Q: What does r2SCAN give for Pd₅CuP (space group P4/mmm)?
A: The electrons per atom (filled shells, Pd 4d) is 9.3, the band centre from the Fermi level (filled shells, Pd 4d) is -2.88 eV, the electrons per atom (filled shells, Cu 3d) is 9.8, the band centre from the Fermi level (filled shells, Cu 3d) is -1.95 eV, the electrons per atom (filled shells, P 3p) is 3.4 and the band centre from the Fermi level (filled shells, P 3p) is -5.51 eV.

Task: estimate the r2SCAN result for HoV₆Sn₆ (space group P6/mmm).
Answer: bulk modulus 129 GPa